Simulation summary

- Y–O bond cleavage in Y(OH)F(H$_2$O)-OY(OH)$_2$(H$_2$O) (a cluster model of Y$_2$O$_3$) by F⁻ in aqueous solution, 3 additional explicit H₂O, etchant at 1 mol L⁻¹, path starting with binding of the new group at the metal center: r2SCAN-D4/SMD//B3LYP-D4 (remark: this method missed its lab check; in ωB97M-V/SMD it lies below a neighboring minimum, so is no barrier from that side; includes the metal's uptake of water; the metal may hold too few waters; forms with a further bridge, which can be much lower, were left out) Gibbs energy of the second transition state relative to the separated reactants (Y-O breaks and H transfer, 25 °C) -61.1 kJ/mol
- rupture of the Si-O bond of Si(OH)$_2$-O in cyclic Si(OH)$_2$O(SiH$_2$O)$_3$ by HF in water, Si(OH)$_2$O(SiH$_2$O)$_3$ serving as a cluster model of SiO$_2$, associative attack at 1 molar etchant, with 3 more water molecules included explicitly: LC-ωPBE-D3(BJ)/SMD//B3LYP-D4 (remark: this method missed its lab check; in ωB97M-V/SMD it lies below a neighboring minimum, so is no barrier from that side) Gibbs energy of the second transition state relative to the separated reactants (H transfer, 25 °C) 34.3 kJ/mol
- reaction in which H$_2$O$_2$ in water oxidizes the germanium–silicon bond of the SiGe model cluster Ge(SiH$_3$)(OH)F-SiH$_3$, with 3 extra water molecules treated explicitly, 1 mol L⁻¹ etchant, oxidation via a multistep mechanism: ωB97M-V/C-PCM//B3LYP-D4 (remark: this method missed its lab check; in ωB97M-V/SMD it lies below a neighboring minimum, so is no barrier from that side) Gibbs energy of the second transition state relative to the separated reactants (Ge-Si breaks and 2 H transfers, 25 °C) 62.1 kJ/mol
- HF$_2$⁻-induced splitting of Si(OH)$_3$-Ge(SiH$_3$)$_3$ (SiGe model cluster) at its Si–Ge bond under aqueous conditions, associative attack at 1 molar etchant, with 3 more water molecules included explicitly: r2SCAN-D4/SMD//B3LYP-D4 (remark: this method missed its lab check; in ωB97M-V/SMD it lies below a neighboring minimum, so is no barrier from that side) Gibbs energy of the second transition state relative to the separated reactants (Si-Ge breaks, 25 °C) 16.0 kJ/mol
- the aqueous cleavage of the In-P bond of In(OH)2(H2O)-PH2 (a cluster model of InP) by water, 2 further explicit waters, in pure water, hydrolysis: DLPNO-CCSD(T)/CBS//B3LYP-D4 plus ωB97M-V/SMD solvation (remark: this method missed its lab check; includes the metal's uptake of water; the metal may hold too few waters) Gibbs energy of the second transition state relative to the separated reactants (In-P breaks, 25 °C) 41.4 kJ/mol, Gibbs energy of the product complex relative to the separated reactants (25 °C) 31.0 kJ/mol
- oxidative reaction of the HO$_2$⁻ ion with the Ge–Ge linkage of Ge(OH)$_2$F–GeH$_3$ (a molecular model of germanium) in aqueous medium, with 3 extra water molecules treated explicitly, 1 mol L⁻¹ etchant, oxidation via a multistep mechanism: ωB97M-V/C-PCM//B3LYP-D4 (remark: this method missed its lab check; probably too high, as this functional overestimates saddles with a long O-O bond) Gibbs energy of the second transition state relative to the separated reactants (Ge-O forms, Ge-Ge breaks and O-O breaks, 25 °C) 42.0 kJ/mol
- aqueous cleavage of the Si-O bond of SiH(SiH3)2-OH (a cluster model of silicon) by F⁻, associative attack at 1 molar etchant, with 3 more water molecules included explicitly: r2SCAN-D4/SMD//B3LYP-D4 (remark: this method missed its lab check; in ωB97M-V/SMD it lies below a neighboring minimum, so is no barrier from that side) Gibbs energy of the second transition state relative to the separated reactants (Si-O breaks and 2 H transfers, 25 °C) 73.4 kJ/mol
- reaction of H$_2$O$_2$ with Sc(OH)$_2$(H$_2$O)–OSc(OH)$_2$(H$_2$O) (model compound for Sc$_2$O$_3$) in water that cleaves the Sc–O linkage but not the reagent's O–O bond, 3 additional explicit H₂O, etchant at 1 mol L⁻¹, path starting with binding of the new group at the metal center: LC-ωPBE-D3(BJ)/SMD//B3LYP-D4 (remark: this method missed its lab check; in ωB97M-V/SMD it lies below a neighboring minimum, so is no barrier from that side; includes the metal's uptake of water; the metal may hold too few waters; forms with a further bridge, which can be much lower, were left out) Gibbs energy of the second transition state relative to the separated reactants (H transfer, 25 °C) -74.3 kJ/mol
- aqueous cleavage of the Hf-O bond of Hf(OH)$_3$-OZr(OH)$_3$ (a cluster model of doped or mixed HfO$_2$) by HF, 3 additional explicit H₂O, etchant at 1 mol L⁻¹, path starting with binding of the new group at the metal center: r2SCAN-D4/SMD//B3LYP-D4 (remark: this method missed its lab check; includes the metal's uptake of water; the metal may hold too few waters; forms with a further bridge, which can be much lower, were left out) Gibbs energy of the second transition state relative to the separated reactants (Hf-O breaks, 25 °C) -81.9 kJ/mol, Gibbs energy of the product complex relative to the separated reactants (25 °C) -98.3 kJ/mol
- the aqueous cleavage of the Si-N bond of Si(NHSiH3)(NH2)2-NH2 (a cluster model of silicon nitride) by OH⁻ with N(CH3)4⁺, 3 further explicit waters, etchant at 1 mol/L, its parts already together, associative path: PBE0-D3(BJ)/SMD//B3LYP-D4 (remark: this method missed its lab check; in ωB97M-V/SMD it lies below a neighboring minimum, so is no barrier from that side) Gibbs energy of the second transition state relative to the separated reactants (H transfer, 25 °C) 27.5 kJ/mol, Gibbs energy of the third transition state relative to the separated reactants (Si-N breaks, 25 °C) 22.4 kJ/mol
- aqueous reaction Si(OH)F$_2$-OH + HF (Si-O bond cleavage), associative attack at 1 molar etchant, with 3 more water molecules included explicitly: PBE0-D3(BJ)/SMD//B3LYP-D4 (remark: this method missed its lab check; in ωB97M-V/SMD it lies below a neighboring minimum, so is no barrier from that side) Gibbs energy of the second transition state relative to the separated reactants (H transfer, 25 °C) 10.6 kJ/mol
- the aqueous oxidation of the Ge-H bond of Ge(SiH3)2(OH)-H (a cluster model of SiGe) by H2O2, 3 further explicit waters, etchant at 1 mol/L, multistep oxidation: ωB97M-V/SMD//B3LYP-D4 (remark: this method missed its lab check; probably too high, as this functional overestimates saddles with a long O-O bond) Gibbs energy of the second transition state relative to the separated reactants (H-O forms, Ge-H breaks and O-O breaks, 25 °C) 151.7 kJ/mol
- NH$_3$-facilitated splitting of the Si–N linkage of Si(NHSiH$_3$)(NH$_2$)$_2$-NHSiH$_3$ (a molecular model of silicon nitride) by water in aqueous media, associative attack at 1 molar etchant, with 3 more water molecules included explicitly: ωB97M-V/C-PCM//B3LYP-D4 (remark: this method missed its lab check; in ωB97M-V/SMD it lies below a neighboring minimum, so is no barrier from that side) Gibbs energy of the second transition state relative to the separated reactants (2 H transfers, 25 °C) 74.4 kJ/mol, Gibbs energy of the fourth transition state relative to the separated reactants (Si-N breaks, 25 °C) 50.6 kJ/mol
- the aqueous cleavage of the Ge-O bond of Ge(OH)3-OGe(OH)3 (a cluster model of GeO2) by HF, 1 further explicit water, etchant at 1 mol/L, associative path: PBE0-D3(BJ)/SMD//B3LYP-D4 (remark: this method missed its lab check; in ωB97M-V/SMD it lies below a neighboring minimum, so is no barrier from that side) Gibbs energy of the second transition state relative to the separated reactants (H transfer, 25 °C) 16.5 kJ/mol
- Si cluster model SiH(SiH$_3$)(OH)-H undergoing Si-H oxidation by aqueous HO$_2$⁻, with 3 extra water molecules treated explicitly, 1 mol L⁻¹ etchant, oxidation via a multistep mechanism: ωB97M-V/C-PCM//B3LYP-D4 (remark: this method missed its lab check; probably too high, as this functional overestimates saddles with a long O-O bond) Gibbs energy of the second transition state relative to the separated reactants (H-O forms, Si-H breaks, O-O breaks and H transfer, 25 °C) 44.2 kJ/mol
- Si-N bond-breaking step in wet etching of SiCN (modeled by the SiF$_3$-NHSi(CH$_3$)$_3$ cluster) by liquid water, neat H₂O, associative path, 3 added explicit H₂O: ωB97M-V/C-PCM//B3LYP-D4 (remark: this method missed its lab check; in ωB97M-V/SMD it lies below a neighboring minimum, so is no barrier from that side) Gibbs energy of the second transition state relative to the separated reactants (H transfer, 25 °C) 36.0 kJ/mol, Gibbs energy of the third transition state relative to the separated reactants (H transfer, 25 °C) 30.6 kJ/mol